SnNa2Se3 in P21/c was studied in r2SCAN+rVV10 shifted to the HSE06 gap, where its theoretical absorption edge offset above Eg equals 0.09 eV, its photon energy hν at the 10 per micron onset of direct absorption equals 2.94 eV, its α_direct at λ = 589 nm equals 0.00 per μm and its theoretical maximum power conversion efficiency of a 0.5 μm thick solar cell from direct absorption equals 14.0 %.
LaBaON in R3m was studied in r2SCAN shifted to the HSE06 gap, where its theoretical absorption edge offset above Eg equals 0.18 eV, its photon energy hν at the 10 per micron onset of direct absorption equals 2.73 eV, its α_direct at λ = 589 nm equals 0.37 per μm and its theoretical maximum power conversion efficiency of a 0.5 μm thick solar cell from direct absorption equals 18.2 %.
Ca2FeIrO6 in P21/c was studied in r2SCAN+U shifted to the HSE06 gap, where its theoretical absorption edge offset above Eg equals 0.12 eV, its photon energy hν at the 10 per micron onset of direct absorption equals 1.45 eV, its α_direct at λ = 589 nm equals 32 per μm and its theoretical maximum power conversion efficiency of a 0.5 μm thick solar cell from direct absorption equals 29.1 %.
TbPr2Na3Te6 in C2/m was studied in r2SCAN+rVV10 shifted to the HSE06 gap (remark: 4f levels left out), where its theoretical absorption edge offset above Eg equals 0.96 eV, its photon energy hν at the 10 per micron onset of direct absorption equals 2.77 eV, its α_direct at λ = 589 nm equals 0.00 per μm and its theoretical maximum power conversion efficiency of a 0.5 μm thick solar cell from direct absorption equals 5.9 %.